First-principles data

We ran DFT-HSE06 on the (010) surface of BeZnSe2 (Pmc21) (6.6 Å film) and found that its mean nearest-neighbor separation is 2.287 angstrom, its film thickness t from the outermost nuclear positions is 4.613 angstrom and its closest atom–atom distance is 2.258 angstrom.
When rhombohedral cadmium hafnate (R-3) is calculated with DFT-r2SCAN, the atomic volume is 13.1 Å3/atom.